Simulation summary

Calculations on the reaction Sn(CH3)2* + F* + Al(CH3)3(g) → Sn(CH3)3* + AlF(CH3)2(g) at a top Sn atom (originally bonded to 5 O and 1 F) on fluorinated rutile SnO2(110), with 9.3 F per nm² (1.29 nm² cell) with r2SCAN+rVV10 (remark: not checked against measurements; a state may be metastable; sensitive to the slab's thickness) yield a reaction energy ΔE for taking up the ligand of -0.61 eV.

With ωB97M-V//r2SCAN+rVV10, we obtain for the reaction Zr(NMe2)* + F* + Ga(NMe2)3(g) → Zr(NMe2)2* + GaF(NMe2)2(g) at a top Zr atom (originally bonded to 6 F; already out on the surface, 6.4 Å from its lattice site) on fluorinated (1̄11)-oriented slab of monoclinic ZrO₂ with 18.0 × 10¹⁴ fluorine atoms per cm² (restructured surface, 1.33 nm² supercell) (remark: not checked against measurements; includes a rearrangement of the surface; the surface has many rebuilt forms, and lower ones may exist; the surface is metastable, as it has a lower form) a reaction energy ΔE for taking up the ligand of 0.26 eV.

With rev-vdW-DF2//r2SCAN+rVV10, we obtain for the reaction MgCl2* + NMe3(g) → MgCl2(NMe3)* at a top Mg atom (originally bonded to 5 O) on bare MgO(100) surface (in-plane supercell area: 1.41 nm2) (remark: not checked against measurements; a state may be metastable) a reaction energy ΔE for taking up the ligand of -0.68 eV.

With RPBE//r2SCAN+rVV10, we obtain for the reaction Ga* + F* + H2(g) → GaH* + HF(g) at a top Ga atom (originally bonded to 5 F) on GaF₃(011̄2) surface at its five-coordinated site (in-plane supercell area: 2.01 nm2) (remark: not checked against measurements; a state may be metastable) a reaction energy ΔE for taking up the ligand of 0.85 eV.

With rev-vdW-DF2//r2SCAN+rVV10, we obtain for the reaction Al(SCH3)2* + F* + CH3SH(g) → Al(SCH3)3* + HF(g) at a top Al atom (originally bonded to 6 F) on (011̄2) surface of α-AlF₃ at its hexacoordinate site (in-plane supercell area: 1.92 nm2) (remark: not checked against measurements; a state may be metastable) a reaction energy ΔE for taking up the ligand of 1.74 eV.

With RPBE//r2SCAN+rVV10, we obtain for the reaction Hf(NMe2)* + F* + HNMe2(g) → Hf(NMe2)2* + HF(g) at a top Hf atom (originally bonded to 6 F) on HfF4(-111) (1.78 nm² cell) (remark: not checked against measurements; a state may be metastable) a reaction energy ΔE for taking up the ligand of 1.31 eV.

With RPBE//r2SCAN+rVV10, we obtain for the reaction Ca(HCOO)* + F* + HCOOH(g) → Ca(HCOO)2* + HF(g) at a top Ca atom (originally bonded to 7 F) on (111) facet of CaF₂ (in-plane supercell area: 1.52 nm2) (remark: not checked against measurements) a reaction energy ΔE for taking up the ligand of 0.48 eV.

Calculations on the reaction Cr* + F* + Sn(acac)2(g) → Cr(acac)* + SnF(acac)(g) at a top Cr atom (originally bonded to 5 F) on CrF3(01-12) at its fivefold site (1.27 nm² cell) with RPBE//r2SCAN+rVV10 (remark: not checked against measurements) yield a reaction energy ΔE for taking up the ligand of -0.61 eV.

Calculations on the reaction SnI* + F* + SiI4(g) → SnI2* + SiFI3(g) at a top Sn atom (originally bonded to 6 F) on (001) facet of SnF₄ (in-plane supercell area: 1.65 nm2) with RPBE//r2SCAN+rVV10 (remark: not checked against measurements; a state may be metastable) yield a reaction energy ΔE for taking up the ligand of 0.10 eV.

With HSE06-D3(BJ)//r2SCAN+rVV10, we obtain for the reaction Pd* + Cl* + HNMe2(g) → Pd(NMe2)* + HCl(g) at a top Pd atom (originally bonded to 4 Cl) on alpha-PdCl₂(110) (in-plane supercell area: 1.55 nm2) (remark: not checked against measurements) a reaction energy ΔE for taking up the ligand of 0.00 eV.

Calculations on the reaction Mn* + Cl* + Hacnac(g) → Mn(acnac)* + HCl(g) (acnac = 4-iminopent-2-en-2-olate) at a top Mn atom (originally bonded to 5 Cl) on (101̄4) facet of MnCl₂ (in-plane supercell area: 1.58 nm2) with rev-vdW-DF2//r2SCAN+rVV10 (remark: not checked against measurements) yield a reaction energy ΔE for taking up the ligand of 0.33 eV.

Calculations on the reaction Hf(acac)2* + F* + Sn(acac)2(g) → Hf(acac)3* + SnF(acac)(g) at a top Hf atom (originally bonded to 6 F) on amorphous HfOF2 (1.39 nm² cell) with RPBE//r2SCAN+rVV10 (remark: not checked against measurements; a state may be metastable; crowded by its periodic images; one site of one small amorphous model) yield a reaction energy ΔE for taking up the ligand of 0.94 eV.